Calculated properties

compound & case & method & remark & result \\
\hline
Ga-Zn-O in the amorphous phase (Ga:Zn at. ratio 1:2) & Zn atom (bonded to 3 O and 1 H; to 4 O without the defect; 1.73 Å from the defect) at an O vacancy with one H 4.0 Å away (charge -1; as H on metal; the missing O was bonded to 1 Ga and 2 Zn; the metals nearest to the vacant site are Zn at 1.4 Å, Zn at 1.7 Å, Ga at 2.1 Å, Ga at 3.1 Å and Zn at 3.2 Å) & HSE06 on r²SCAN geometries & such values missed their lab check; a learned potential made the glass; metals trap two of the electrons, and in HSE06 such forms are almost never as stable as charge +1 & nuclear quadrupole coupling constant C_Q of ⁶⁷Zn -10.1 MHz \\
Ga-Zn-O in the amorphous phase (Ga:Zn at. ratio 1:5) & Zn atom (with a share of the trapped electrons; neighbours O at 2.02, 2.02 and 2.07 Å; nearest metal Ga at 2.44 Å; 1.59 Å from the defect) at an O vacancy (charge 0; the missing O was bonded to 1 Ga and 3 Zn; nearest metals Ga at 1.5 Å, Zn at 1.6 Å, Zn at 2.7 Å, Zn at 2.8 Å and Zn at 3.1 Å) & LAK on r²SCAN geometries & such values missed their lab check; a learned potential made the glass & nuclear quadrupole coupling constant C_Q of ⁶⁷Zn -18.1 MHz; asymmetry parameter of the nuclear quadrupole interaction 0.39 \\
In-Zn-O in the amorphous phase (In:Zn at. ratio 1:5) & Zn atom (bonded to 4 O; 3.98 Å from the defect) at an O vacancy with one H 3.5 Å away (charge -1; as H on metal; the missing O was bonded to 1 In and 3 Zn; the metals nearest to the vacant site are In at 1.6 Å, Zn at 1.9 Å, Zn at 2.6 Å, Zn at 2.6 Å and Zn at 3.0 Å) & HSE06 on r²SCAN geometries & such values missed their lab check; a learned potential made the glass; metals trap two of the electrons, and in HSE06 such forms are almost never as stable as charge +1; includes a lasting rearrangement of the glass & nuclear quadrupole coupling constant C_Q of ⁶⁷Zn 45.6 MHz \\
In-Zn-O in the amorphous phase (In:Zn at. ratio 1:2) & Zn atom (bonded to 3 O; to 4 O without the defect; 2.71 Å from the defect) at an O vacancy (charge 0; the missing O was bonded to 1 In and 3 Zn; nearest metals Zn at 1.7 Å, In at 2.4 Å, Zn at 2.4 Å, Zn at 2.7 Å and Zn at 3.0 Å) & HSE06 on r²SCAN geometries & such values missed their lab check; a learned potential made the glass & nuclear quadrupole coupling constant C_Q of ⁶⁷Zn 55.0 MHz \\
Ga-Zn-O in the amorphous phase (Ga:Zn at. ratio 5:1) & Zn atom (bonded to 5 O at 1.92 to 2.22 Å), pristine structure from quench run 3 & DFT (r2SCAN) & such values missed their lab check; a learned potential made the glass & nuclear quadrupole coupling constant C_Q of ⁶⁷Zn -19.7 MHz; asymmetry parameter of the nuclear quadrupole interaction 0.44 \\
amorphous In-Ga-Zn-O (In:Ga:Zn = 2:1:3) & Zn atom (bonded to 4 O; 3.65 Å from the defect) at an O vacancy holding one H (charge -1; as H on metal; the missing O was bonded to 2 In and 2 Zn; nearest metals In at 2.2 Å, In at 2.3 Å, Zn at 2.4 Å, Ga at 2.9 Å and Zn at 3.0 Å) & LAK on r²SCAN geometries & such values missed their lab check; a learned potential made the glass; it may ionize in a larger cell; metals trap two of the electrons, and in HSE06 such forms are almost never as stable as charge +1 & nuclear quadrupole coupling constant C_Q of ⁶⁷Zn 31.2 MHz \\
amorphous In-Ga-Zn-O (In:Ga:Zn = 3:1:1) & Zn atom (neighbours O at 1.94, 1.95 and 1.99 Å; H at 1.70 Å; nearest metal In at 3.04 Å; 1.7 Å from the defect) at an O vacancy holding one H (charge -1; as H on metal; the missing O was bonded to 2 In and 2 Zn; nearest metals Zn at 1.8 Å, Zn at 1.9 Å, In at 2.1 Å, In at 2.6 Å and Zn at 3.7 Å) & LAK on r²SCAN geometries & such values missed their lab check; a learned potential made the glass; it may ionize in a larger cell; metals trap two of the electrons, and in HSE06 such forms are almost never as stable as charge +1 & nuclear quadrupole coupling constant C_Q of ⁶⁷Zn 6.1 MHz; asymmetry parameter of the nuclear quadrupole interaction 0.62 \\
In-Zn-O in the amorphous phase (In:Zn at. ratio 1:3) & Zn atom (bonded to 4 O; 3.88 Å from the defect) at interstitial H (charge +1; as a hydroxyl; nearest metals Zn at 2.4 Å, Zn at 2.4 Å, Zn at 2.5 Å, Zn at 2.5 Å and In at 3.0 Å) & DFT (r2SCAN) & such values missed their lab check; a learned potential made the glass; includes a lasting rearrangement of the glass & nuclear quadrupole coupling constant C_Q of ⁶⁷Zn -19.3 MHz; asymmetry parameter of the nuclear quadrupole interaction 0.32 \\
amorphous In-Ga-Zn-O (In:Ga:Zn = 1:3:6) & Zn atom (bonded to 4 O; to 5 O without the defect; 2.35 Å from the defect) at an O vacancy holding one H (charge +1; as H on metal; the missing O was bonded to 2 Ga and 2 Zn; nearest metals Zn at 1.8 Å, Ga at 1.9 Å, Ga at 2.4 Å, Zn at 2.4 Å and Ga at 3.5 Å) & HSE06 on r²SCAN geometries & such values missed their lab check; a learned potential made the glass & nuclear quadrupole coupling constant C_Q of ⁶⁷Zn -22.9 MHz \\
Ga-Zn-O in the amorphous phase (Ga:Zn at. ratio 1:1) & Zn atom (bonded to 4 O; 2.80 Å from the defect) at interstitial H (charge +1; as a hydroxyl; nearest metals Zn at 2.5 Å, Ga at 2.5 Å, Ga at 2.5 Å, Ga at 2.6 Å and Zn at 2.8 Å) & DFT (r2SCAN) & such values missed their lab check; a learned potential made the glass; includes a lasting rearrangement of the glass & nuclear quadrupole coupling constant C_Q of ⁶⁷Zn -12.1 MHz; asymmetry parameter of the nuclear quadrupole interaction 0.81 \\
a-InGaZnO$_4$ (cooling rate 3 K/ps) & Zn atom (bonded to 4 O; 3.69 Å from the defect) at an O vacancy (charge +2; the missing O was bonded to 2 In and 1 Ga; nearest metals Ga at 2.3 Å, In at 2.5 Å, Zn at 2.6 Å, In at 2.9 Å and Zn at 3.2 Å) & HSE06 on r²SCAN geometries & such values missed their lab check; a learned potential made the glass; includes a lasting rearrangement of the glass & nuclear quadrupole coupling constant C_Q of ⁶⁷Zn 20.0 MHz \\
amorphous Ga-Zn oxide (Ga:Zn = 2:1) & Zn atom (bonded to 4 O; to 5 O without the defect; 2.12 Å from the defect) at an O vacancy (charge 0; the missing O was bonded to 2 Ga and 1 Zn; nearest metals Ga at 1.4 Å, Ga at 1.5 Å, Zn at 2.1 Å, Zn at 3.1 Å and Ga at 3.1 Å) & HSE06 on r²SCAN geometries & such values missed their lab check; a learned potential made the glass & nuclear quadrupole coupling constant C_Q of ⁶⁷Zn -21.0 MHz \\